DFT results

According to r2SCAN-D4//ωB97X-D3(BJ), the gas-phase dissociation n-C4H10 → C2H5 + C2H5 (parent molecule: butane) (remark: not checked against measurements) has a 0 K bond dissociation energy of 3.28 eV.

At the r2SCAN+rVV10 level, the reaction SiH4(g) + Cl* → H* + SiH3Cl(g) (exchange with a surface group; the two bonds swap partners) at a surface Si atom on chlorine-covered silicon (001)-2×1 surface with its in-plane lattice parameter changed by +3.0% (2.51 nm² supercell) shows a H-Si bond length of the newly formed bond in the product of 1.49 Å.

According to transition-state theory on r2SCAN+rVV10, the reaction EtI → I* + C2H5* (EtI = iodoethane) on amorphous HfO2 with 6.7 OH per nm² (1.19 nm² cell, gas at 10 Pa) (remark: this method missed its lab check on sticking probabilities; one patch of a glass that a learned potential made; with estimated vibrations) has an Arrhenius parameter E_a for the rate constant from the adsorbed state at 250 °C of 1.06 eV, a log10 of the attempt frequency for reaction from the adsorbed state in s⁻¹ at 250 °C of 12.8, a log10 of the rate constant from the adsorbed state in s⁻¹ at 250 °C of 2.6, a decadic logarithm of the reverse reaction rate constant, k in s⁻¹, at 250 °C of -2.8 and a log10 of forward reaction events per site per second at 250 °C, disregarding the reverse reaction of -2.4.

According to r2SCAN, an O atom (bonded to 2 Ga and 1 Zn at 1.87 to 2.07 Å) in low-density amorphous InGaZnO4 (5.24 g/cm³) (pristine structure from quench run 5) (remark: such values missed their lab check; a learned potential made the glass) has a NQCC C_Q for ¹⁷O of 4.83 MHz and a η_Q of 0.74.

According to r2SCAN+rVV10, the reaction [S]* + Mo(CO)6 → [S]Mo(CO)5* + CO at a full inhibitor layer of hexanethiol (bound by HexSH → C6H13* + S* + ½ H2; 2.6 per nm²) on clean Mo(110) (surface cell area 1.54 nm²) (remark: an unconfirmed saddle) has a reacting Mo–S bond distance at the saddle point of 3.14 Å and a reacting Mo–C bond distance at the saddle point of 2.88 Å.

According to PBEsol on r2SCAN geometries, an Ag atom dissolved interstitially in amorphous Ta36Si14N50 (geometry-optimized from the largest cavities, site average) (remark: not checked against measurements; a learned potential made the glass; the glass settled further at some sites) has a solution energy with bulk silver as the reference state of 1.28 eV.

At the CCSD(T)//ωB97X-D3(BJ) level, the gas-phase dissociative electron attachment e⁻ + Ge(O)Me → GeO + CH3⁻ (remark: not checked against measurements) shows a thermochemical onset at 0 K of 0.40 eV.

According to harmonic transition-state theory on RPBE//rev-vdW-DF2, decomposition of adsorbed CH3NH2 to adsorbed CH3 and adsorbed NH2 on the Ru(10-11) surface has a log10 of the forward rate coefficient in s⁻¹ at 200 °C of -5.5, a log10 of the forward rate coefficient in s⁻¹ at 300 °C of -2.3, a log10 of the forward rate coefficient in s⁻¹ at 400 °C of 0.0, a 300 °C reverse rate constant per site at unit coverages, log10(k/s⁻¹) of -7.1 and a log10 of the reaction probability per incident gas molecule at 300 °C of -12.9.

At the r2SCAN molecular dynamics level, the recoil ejection of AlF from the surface of fluorinated α-Al2O3(0001), with 15.3 bridging F per nm² (kick along the outward normal to the group AlF as a whole with ligands that it shared with its neighbours, which has 3 Al-O, 2 Al-F and 1 F-Al bonds to the surface and whose Al lies 0.84 Å below the highest atom, 1.37 nm² cell at 0 K, one trajectory after a recoil of 7.416 eV) (remark: may be off, as the trajectory didn't conserve energy well) shows a restoring force on AlF at 154.67 fs of -3.78 eV/Å.

At the transition-state theory on ωB97M-V//r2SCAN+rVV10 level, trichloro(cyclopentadienyl)hafnium adsorbed on non-crystalline Si3N4 with 4.3 surface NH2 and 4.3 surface NH per square nanometer (surface cell area 1.16 nm²) (remark: not checked against measurements; one patch of a glass that a learned potential made; the slab has a lower form) shows an Arrhenius activation energy of molecular desorption at 250 °C of 1.51 eV, a lg(k_des/s⁻¹), molecular desorption, T = 150 °C of 1.7, a lg(k_des/s⁻¹), molecular desorption, T = 250 °C of 5.2, a lg(k_des/s⁻¹), molecular desorption, T = 350 °C of 7.5 and a lg(k_des/s⁻¹), molecular desorption, T = 450 °C of 9.1.

According to B2GP-PLYP-D3(BJ)//ωB97X-D3(BJ), the gas-phase dissociative ionization e⁻ + GeHFCl2 → GeFCl2 + H⁺ + 2 e⁻ (remark: not checked against measurements) has a thermochemical onset at 0 K of 16.93 eV.

According to r2SCAN+rVV10, interstitial C at the coincidence interface of Si-terminated CoSi2(111) with two sheets of graphene (most stable site, one solute atom per 1.10 nm², matched at 3:7 surface cells, rotated by 10.9°, graphene strained by 0.1% and 0.1%) (remark: an idealized interface, with no sites tried inside the graphene) has a minimum C-Si distance from the solute of 1.77 Å, a minimum C-Co distance from the solute of 1.83 Å, a QTAIM charge of the C solute of -1.95 e, a Hirshfeld spin moment of the C solute of 0.00 Bohr magnetons and a Voronoi cell volume of the C solute of 12.0 Å3.

At the transition-state theory on r2SCAN+rVV10 level, the reaction Mo(cht)(CO)3 → C10H7MoO3* + H* (by C-H scission, on the surface's metal atoms; Mo(cht)(CO)3 = tricarbonyl(cycloheptatriene)molybdenum) at a full inhibitor layer of butanal (bound by butanal → C4H7O* + ½ H2; 5.6 per nm²) on bare TiN(100) (1.78 nm² cell, gas at 10 Pa) (remark: not checked against measurements; a higher saddle may lie on the way; a product has no bond to the surface, and might desorb; its electronic state is in doubt; with estimated vibrations) shows a base-10 logarithm of the per-site net rate in s⁻¹ at 150 °C, assuming no competing reactions of -43.5, a base-10 logarithm of the per-site net rate in s⁻¹ at 250 °C, assuming no competing reactions of -35.8 and a base-10 logarithm of the per-site net rate in s⁻¹ at 350 °C, assuming no competing reactions of -30.6.

At the RPBE + defect scattering theory level, the point defect Cu_i in copper dialuminide (CuAl2) (I4/mcm, no. 140) (remark: not checked against measurements) shows an average residual resistivity per at.% over crystal directions, dilute limit of 3.30 μΩ cm per at.%.

At the rev-vdW-DF2//r2SCAN+rVV10 level, the etch step (*O)3Si(CF3) + HF(g) + H2O(g) → (*O)2SiF(CF3) + *OH + H2O(g) (HF breaking the Si-O back bond, with H2O as the proton's relay) on α-cristobalite SiO2(101) surface with 4.9 single silanols/nm² (cell area 1.63 nm²) (remark: r2SCAN+rVV10 missed its lab check on barriers; a better way to the gas may need less; a lower path may exist; the saddle may be that of another motion) shows an overall barrier height (greatest energy of any state above any preceding one, desorption steps included) of 2.30 eV.

At the HSE06 ΔSCF level, a Si atom (bonded to 1 O at 1.66 Å and 3 C at 1.78 to 1.94 Å; 1.8 Å from the defect's centre; 0.1 Å into the 4H-SiC from the interface) at a C dangling bond (backed by three Si) (charge -1; 0.2 Å into the 4H-SiC from the interface) in a stack of SiO2/4H-SiC(1-100) stack (remark: atoms' shifts narrowly missed their lab check; one small model of the interface; the frozen core made Si's shifts 12% too large in test molecules) shows a Si 2p BE shift vs. the same atom without the defect of -1.16 eV.

According to ωB97X-D3(BJ), the gas-phase ligand exchange WF6 + AlH(CH3)2 → WHF5 + Al(CH3)2F has a W-H bond length in the first product (bond formed by the reaction) of 1.71 Å, a Mayer bond order between the newly bonded W and H atoms in the first product of 0.95, a Hirshfeld charge q(W) in the first product of 0.91 e, a length of the new aluminum–fluorine bond in the second reaction product of 1.67 Å, a BO_Mayer(Al–F) of the new bond in product 2 of 1.06 and a Hirshfeld charge at the Al center of the second product of 0.65 e.

According to r2SCAN-D4/SMD//B3LYP-D4, the cleavage of the Si-H bond in SiF3-H by aqueous F⁻ (associative pathway, 3 additional explicit waters, etchant concentration 1 mol/L) (remark: this method missed its lab check; the change with temperature is unreliable) has a log10 of the pseudo-first-order Eyring rate constant per bond in s⁻¹ at 80 °C and 1 mol/L etchant of 4.5.

At the RPBE on rescaled rev-vdW-DF2 geometries level, the NiSi(111) slab with one Ir atom substituted at the Ni site 0.5 Å below its Ni/Si-terminated surface (shortest axis b, longest axis c) (remark: the same calculation in rev-vdW-DF2 missed its lab check on pure metals) shows an E_sub (Ir from Ir(s), Ni to FM Ni(s)) of -0.29 eV and an E_segr from a like site at 4.0 Å depth to this site (negative if exothermic) of 0.11 eV.

At the ωB97M-V//PBE0-D3(BJ) level, the gas-phase reaction CrCp2 + HF → CrCpF + CpH (remark: not checked against measurements; a ground state's spin is unsure) shows a ΔH(298 K) of reaction of 45.9 kJ/mol, a reaction Gibbs energy, Δ_rG, at T = 298 K and p = 1 bar of 28 kJ/mol, a reaction Gibbs energy, Δ_rG, at T = 500 K and p = 1 bar of 16 kJ/mol and a reaction Gibbs energy, Δ_rG, at T = 700 K and p = 1 bar of 4 kJ/mol.

At the r2SCAN with HSE06 band edges level, the point defect Ti_i in B20 ruthenium monosilicide (chemical potentials referenced to the elemental phases) (remark: an unsure finite-size correction; a lower state may be missing; the guest may have taken a host atom's site; not checked against measurements) shows a formation energy with the Fermi level at midgap of 4.24 eV and a thermodynamically stable charge state at E_F = E_VBM + E_g/2 of 2 e.

At the rev-vdW-DF2 level, Pt(MeCp)Me3 adsorbed on bare Co(0001) (coverage 1.19 per nm², reacted: split into PtC7H10 (on Co) and 2 × CH3 (on Co), 5 Pt-C bonds opened) (remark: the same calculation in r2SCAN+rVV10 missed its lab check; other products may be lower) shows a reaction energy for chemisorption from the gas, with reaction at the surface (negative = exothermic) of -2.15 eV.

At the ωB97M-V/C-PCM//B3LYP-D4 level, the breaking of the germanium–germanium bond in Ge(GeH3)(OH)2-GeH3 (a molecular model of germanium) by the HF2⁻ anion with the NH4⁺ cation in water (adduct-free direct pathway, 1 M etchant as a preformed complex, 3 added explicit waters) (remark: this method missed its lab check; the change with temperature is unreliable; ωB97M-V's barriers for Ge and SiGe are far above those from measured etch rates) shows a log10 of the Eyring rate constant per bond (s⁻¹) at 80 °C and 1 M preassociated etchant of -7.8.

According to r2SCAN+rVV10, rutile-structured TiO2 ((110) film strained 25% of the way to the lattice of RuO2, space group Cmmm) (remark: not checked against measurements; its symmetry isn't settled) has a strain energy with respect to the stress-free structure of 6.9 meV per formula unit, an average biaxial stress (+ tensile, − compressive) of 1.9 GPa, a film in-plane strain set through the basal cell parameter (positive in tension) of -0.64 % and an in-plane misfit strain from the c lattice constant (tensile positive) of 1.32 %.